According to r²SCAN, interstitial B near the interface of HfO2/SiO2 on Si(001) (model 2) (0.0 Å into the amorphous SiO2 from interface 3, the second interface of SiO2 with HfO2, bonded to 2 O at charge +3, bonded to 2 Hf + 1 O at charge -1, Fermi level at the VBM of Si, against α-rhombohedral B) (remark: one site in one model; not converged with the cell's size; its depth differs with its charge; not checked against measurements) has an E^f (q = +2) of 2.21 eV.
At the rev-vdW-DF2 level, SiH2Cl on O-precovered (12.3 O/nm²) Ru/Si-terminated CsCl-type RuSi(110) (lateral cell area: 0.97 nm²) (remark: this method missed its lab check on clean surfaces; the surface itself rearranges; the layer rearranges into a lower form than its reference; the search may have missed a lower arrangement of the layer; may include a further rebuilding of the surface) shows a formation energy referenced to gas-phase SiH4, HCl and H2 of -1.00 eV and a ΔΔE_ads vs. clean surface (positive = weaker binding) of 1.22 eV.
According to RPBE//rev-vdW-DF2, cyclo[C(CHCO)CHCHCHCH](ads) on Rh(100) (remark: the same calculation in rev-vdW-DF2 missed its lab check) has a formation energy referenced to gas-phase H2O, CH4 and H2 of 8.73 eV.
According to HSE06, the F-for-O substitution in amorphous Ga-Zn oxide with 1 Ga to every 2 Zn (averaged across sites, EF at the CBM, relative to half the F2 and half the O2 energies) (remark: a learned potential made the glass; not checked against measurements; some of its traps are shallow in r2SCAN, and may ionise in a larger cell) has a defect formation energy E^f[X^q] for q = -1 of 0.25 eV.
According to HISS, H interstitial near the amorphous ZrO2/amorphous Al2O3 interface (1.9 Å from interface 2 in a-ZrO2, bonded to 1 O for q = +1 and to 2 Zr for q = -1, EF at the VBM of a-ZrO2, relative to H2 molecules) (remark: one site in one model; the H stays a proton, with its electrons on the stack's own atoms; not checked against measurements) has an E^f (q = 0) of 0.71 eV.
At the RPBE//rev-vdW-DF2 level, adsorbed Ni(CH2CHCH2) on Al-terminated Ni2Al3(10-11) (remark: the same calculation in rev-vdW-DF2 missed its lab check) shows a formation energy relative to Ni(s), CH4(g) and H2(g) of 2.15 eV.
At the r²SCAN+rVV10//rev-vdW-DF2 level, CCCC(C)O adsorbed on the Al/Cu-terminated (001) surface of η2-CuAl, indexed with b < c < a (remark: the same calculation in rev-vdW-DF2 missed its lab check; the surface itself rearranges) shows a formation energy referenced to gas-phase CH4, H2O and H2 of 9.93 eV.
According to HSE06 (relaxed in HSE06), interstitial H in amorphous In-W-Zn oxide (In:W:Zn = 3:1:2) (mean over sites, Fermi level at the conduction band minimum, against ½H2) (remark: a learned potential made the glass; not checked against measurements; single trapped electrons weren't searched, and may be lower in hybrids) has a defect formation energy E^f[X^q] for q = +1 of -0.34 eV, a defect formation energy E^f[X^q] for q = -1 of -0.34 eV and an E_f (q = -1, hydride only at q = -1) of 0.29 eV.
At the RPBE//rev-vdW-DF2 level, CHCC(CH)O adsorbed on Ir(100) (remark: the same calculation in rev-vdW-DF2 missed its lab check) shows a formation energy referenced to gas-phase CH4, H2O and H2 of 5.36 eV.
At the HSE06 (relaxed in HSE06) level, O_i in a-In2O3 (at a site where it sits at charge 0 as a peroxide ion, one O bonded to In at 2.15 and 2.40 Å, the other O to In at 2.20, 2.23 and 2.26 Å, EF at the CBM, referenced to ½O2) (remark: a learned potential made the glass; not checked against measurements, and a related check on crystals missed; one site in one model) shows a defect formation energy E^f[X^q] for q = -2 of -0.13 eV.
At the r²SCAN level, interstitial O near the HfO2/Si(001) interface (0.9 Å into the amorphous HfO2 from interface 2, the lower (001) face of Si against HfO2, bonded to 1 Hf + 1 Si at charge 0, bonded to 1 Hf + 1 Si at charge -2, Fermi level at the VBM of Si, against O2 molecules) (remark: one site in one model; the defect moves or rebonds away from this site; not checked against measurements) shows an E^f (q = 0) of -3.88 eV.
According to r²SCAN, an interstitial H atom near the interface of In0.5Ga0.5As strained in-plane to InP(001) (3.4 Å into the InP from interface 1, bonded to 1 P at charge +1, bonded to 1 In at charge -1, Fermi level at the VBM of In0.5Ga0.5As, against H2 molecules) (remark: one site in one model; not checked against measurements) has an E^f (q = 0) of 1.66 eV.
At the HISS level, a molecule of O2 occupying an interstice in an amorphous oxide of In and Zn in the atomic ratio 1:2 (at a site beside a void where it rests at charge 0 as a triplet O2 molecule, with O bonded to Zn at 2.25 Å, Zn at 2.41 Å, and O bonded to no metal, Fermi level at the conduction band minimum, against O2 gas) (remark: a learned potential made the glass; not checked against measurements, and a related check on crystals missed; without dispersion; one site in one model) shows a defect formation energy E^f[X^q] for q = -2 of -0.57 eV.
At the r²SCAN level, carbon in place of silicon close to where SiO2 meets the polar surfaces of the 4H polytype of SiC (0.9 Å into the amorphous SiO2 from interface 2, the C face, (000-1), of 4H-SiC against SiO2, at a site bonded to 1 C + 3 O, Fermi level at the VBM of 4H-SiC, against graphite and Si) (remark: one site in one model; not checked against measurements) shows an E^f (q = 0) of 5.19 eV, an E^f (q = -1) of 9.67 eV and an E^f (q = -2) of 13.09 eV.
According to optB88-vdW//rev-vdW-DF2, OH adsorbed on a silicon-terminated CoSi2(111) slab precovered with 9.9 nitrogen atoms per nm² (lateral cell area: 1.12 nm²) (remark: the same calculation in rev-vdW-DF2 missed its lab check on clean surfaces; the surface itself rearranges; the layer rearranges into a higher form than its reference, and a lower one may exist; may include a further rebuilding of the surface) has a formation energy relative to H2O(g) and H2(g) of -2.39 eV and a ΔΔE_ads vs. clean surface (positive = weaker binding) of -1.63 eV.
According to RPBE//rev-vdW-DF2, CH2CHCHN(CH2)CH2 adsorbed on Si-terminated NiSi2(111) precovered with 7.8 O per nm² (1.15 nm² cell) (remark: the same calculation in rev-vdW-DF2 missed its lab check on clean surfaces; the surface itself rearranges; the layer rearranges into a lower form than its reference; an adsorbed state may be short-lived; the search may have missed a lower arrangement of the layer; may include a further rebuilding of the surface) has a formation energy referenced to gas-phase CH4, NH3 and H2 of 7.58 eV and a ΔΔE_ads vs. clean surface (positive = weaker binding) of 0.61 eV.